Computed values

Within r2SCAN+rVV10, Ti₅Se₄(100) deposited on MgSb₂O₆(101) is found to have a shortest nearest-neighbour distance across the interface of 1.69 angstrom and a dipole potential step across the interface of -2.62 eV.
TiTe₂(0001) deposited on cubic ZnS(111)A was studied in r2SCAN+rVV10, where its shortest nearest-neighbour distance across the interface equals 2.96 angstrom and its dipole potential step across the interface equals -0.367 eV.
Within r2SCAN+rVV10, Fm-3m TaC(100) on F-43m BeSe(110), fit 2 is found to have a shortest nearest-neighbour distance across the interface of 1.82 angstrom and a dipole potential step across the interface of -0.761 eV.
TiSi₂(001) [Fddd] deposited on SnF₄(001) was studied in r2SCAN+rVV10, where its shortest nearest-neighbour distance across the interface equals 1.73 angstrom and its dipole potential step across the interface equals -3.34 eV.
Within r2SCAN+rVV10, Al(100) deposited on FeBO₃(101̄4) is found to have a shortest nearest-neighbour distance across the interface of 1.80 angstrom and a dipole potential step across the interface of -1.48 eV.
Within r2SCAN+rVV10, Ti(101̄1) deposited on tetragonal BaTiO₃(100) is found to have a shortest nearest-neighbour distance across the interface of 2.00 angstrom and a dipole potential step across the interface of -0.295 eV.
tetragonal BaTiO₃(100) deposited on AlSb(100) was studied in r2SCAN+rVV10, where its shortest nearest-neighbour distance across the interface equals 1.82 angstrom.
Within r2SCAN+rVV10, P63/mmc Cr2AlC(0001) on P63/m Si3N4(0001) is found to have a shortest nearest-neighbour distance across the interface of 2.04 angstrom and a dipole potential step across the interface of -0.291 eV.
R-3c LaAlO3(01-12) on I-42m Cu2ZnGeS4(001) was studied in r2SCAN+rVV10, where its shortest nearest-neighbour distance across the interface equals 1.88 angstrom.
Within r2SCAN+rVV10, cubic TaN(100) deposited on CaO(100), fit 2 is found to have a shortest nearest-neighbour distance across the interface of 2.40 angstrom and a dipole potential step across the interface of 1.41 eV.
CoPt(001) deposited on MgO(100) was studied in r2SCAN+rVV10, where its shortest nearest-neighbour distance across the interface equals 2.52 angstrom and its dipole potential step across the interface equals 1.43 eV.
hexagonal Co(0001) deposited on AlSb(111)A, fit 3 was studied in r2SCAN+rVV10, where its shortest nearest-neighbour distance across the interface equals 2.42 angstrom and its dipole potential step across the interface equals 1.21 eV.
Ti₂AlN(101̄0) deposited on BAs(110) was studied in r2SCAN+rVV10, where its shortest nearest-neighbour distance across the interface equals 2.17 angstrom and its dipole potential step across the interface equals -0.779 eV.
TiC(100) deposited on In₂O₃(100) was studied in r2SCAN+rVV10, where its shortest nearest-neighbour distance across the interface equals 1.36 angstrom.
Al(111) deposited on AlSb(110) was studied in r2SCAN+rVV10, where its shortest nearest-neighbour distance across the interface equals 2.61 angstrom and its dipole potential step across the interface equals -0.266 eV.
Within r2SCAN+rVV10, Bi(0001) deposited on GaP(111)B is found to have a shortest nearest-neighbour distance across the interface of 2.69 angstrom and a dipole potential step across the interface of -0.314 eV.